Computed values

| Compound | Space group | System | Functional | Remark | Result |
|---|---|---|---|---|---|
| Hf2Zr5N7 | R-3m | - | DFT-LDA | - | electronic density of states near the Fermi level (within about 0.4 eV) 0.321 states/eV per atom |
| Nb2TeSe | P3m1 | - | rVV10 | - | electronic density of states near the Fermi level (within about 0.4 eV) 0.903 states/eV per atom |
| IrCo | R$\bar{3}$m, no. 166 | -2.4% biaxial strain in the (11-20) plane | GGA-PBE | - | electronic density of states near the Fermi level (within about 0.4 eV) 1.241 states/eV per atom; largest local magnetic moment (spin contribution) 1.385 μ_B |
| Hf$_3$WTi$_2$N$_6$ | C2/m, no. 12 | - | GGA-PBEsol | - | electronic density of states near the Fermi level (within about 0.4 eV) 0.420 states/eV per atom |
| MnCd3 | P4/mmm | - | BLYP | - | electronic density of states near the Fermi level (within about 0.4 eV) 0.521 states/eV per atom; largest local magnetic moment (spin contribution) 3.855 μ_B |
| NbWTi2O8 | Pm | under biaxial strain of +1.2% in the (100) plane | GGA-PBEsol | - | electronic density of states near the Fermi level (within about 0.4 eV) 0.454 states/eV per atom; strain energy per atom 2.506 meV/atom; average in-plane stress (σ$_{xx}$ + σ$_{yy}$)/2 (tensile > 0) 3.302 GPa |
| HfZrMo4N6 | P312 | - | r2SCAN+SOC | - | electronic density of states near the Fermi level (within about 0.4 eV) 0.299 states/eV per atom |
| AgInFe$_4$O$_8$ | F$\bar{4}$3m, no. 216 | - | DFT-LDA | not the ground state; doubtful: the average over energy may be far from the value at the Fermi level itself, and can even change the other way | electronic density of states near the Fermi level (within about 0.4 eV) 1.030 states/eV per atom; spin polarisation in the vicinity of the Fermi level -7.62 % |
| Mg$_3$MnZn$_2$O$_6$ | P3m1, no. 156 | P3m1 order with 25% unlike pairs | GGA-PBE | not the ground state | electronic density of states near the Fermi level (within about 0.4 eV) 0.042 states/eV per atom; spin polarisation in the vicinity of the Fermi level 63.32 %; largest local magnetic moment (spin contribution) 4.322 μ_B |
| Ti4Ta3VC8 | C2/m | - | r²SCAN | doubtful: the average over energy may be far from the value at the Fermi level itself, and can even change the other way | electronic density of states near the Fermi level (within about 0.4 eV) 0.329 states/eV per atom |
| Zr$_5$CuPb$_3$ | P6$_3$/mcm, no. 193 | +1% biaxial strain in the (0001) plane, other dimensions held | GGA-PBE | - | electronic density of states near the Fermi level (within about 0.4 eV) 0.800 states/eV per atom; strain energy per atom 3.571 meV/atom; average in-plane stress (σ$_{xx}$ + σ$_{yy}$)/2 (tensile > 0) 2.468 GPa |
| Ba$_2$Cu$_3$O$_4$Cl$_2$ | I4/mmm, no. 139 | +2.25% shear strain between [001] and [100] | r²SCAN | - | electronic density of states near the Fermi level (within about 0.4 eV) 0.294 states/eV per atom; strain energy per atom 0.456 meV/atom; shear stress σ$_s$ 0.334 GPa |
| NbNi$_9$In$_2$ | P4/mmm, no. 123 | on the lattice of NbNi9Al2 | GGA-PBE | doubtful | electronic density of states near the Fermi level (within about 0.4 eV) 0.497 states/eV per atom |
| TiMo$_2$SiC$_4$ | P3m1, no. 156 | P3m1 order with 30% unlike pairs | MS2 | - | electronic density of states near the Fermi level (within about 0.4 eV) 0.473 states/eV per atom |
| Nb$_2$ZrMoO$_8$ | Pmm2, no. 25 | - | GGA-PBEsol | doubtful | electronic density of states near the Fermi level (within about 0.4 eV) 0.850 states/eV per atom; largest local magnetic moment (spin contribution) 0.000 μ_B; spin polarisation in the vicinity of the Fermi level -41.16 % |
| MnNiS$_2$ | Fd$\bar{3}$m, no. 227 | - | DFT-LDA | - | electronic density of states near the Fermi level (within about 0.4 eV) 0.750 states/eV per atom; spin polarisation in the vicinity of the Fermi level -11.37 %; largest local magnetic moment (spin contribution) 3.064 μ_B |
| TaW3S8 | Pmm2 | -2% biaxial strain in the (010) plane | r²SCAN | - | electronic density of states near the Fermi level (within about 0.4 eV) 0.247 states/eV per atom |
| HfZrN$_2$ | P$\bar{6}$m2, no. 187 | +3% biaxial strain in the (0001) plane | GGA-PBE | - | electronic density of states near the Fermi level (within about 0.4 eV) 0.241 states/eV per atom; strain energy per atom 37.33 meV/atom; average in-plane stress (σ$_{xx}$ + σ$_{yy}$)/2 (tensile > 0) 16.11 GPa |
| PbSi$_2$C$_2$Sn | P3m1, no. 156 | -3.6% uniaxial strain along [0001], other dimensions held | rSCAN | - | electronic density of states near the Fermi level (within about 0.4 eV) 0.235 states/eV per atom |
| beta-Ag$_2$Te | P2$_1$/c, no. 14 | - | PW91 | doubtful | electronic density of states near the Fermi level (within about 0.4 eV) 0.082 states/eV per atom |
| Pb2Si4CGe5 | P3m1 | at 4.5 GPa | DFT-LDA | - | electronic density of states near the Fermi level (within about 0.4 eV) 0.364 states/eV per atom |
| ZrNbN$_2$ | Pmma, no. 51 | - | LAK | - | electronic density of states near the Fermi level (within about 0.4 eV) 0.395 states/eV per atom |
| BaSrHf2Pt4Bi4 | R3m, no. 160 | - | GGA-PBEsol | doubtful | electronic density of states near the Fermi level (within about 0.4 eV) 0.279 states/eV per atom |
| WTiV2O8 | C2/m | +3% uniaxial strain along [100] | GGA-PBEsol | - | electronic density of states near the Fermi level (within about 0.4 eV) 0.533 states/eV per atom; spin polarisation in the vicinity of the Fermi level 66.81 %; largest local magnetic moment (spin contribution) 1.426 μ_B |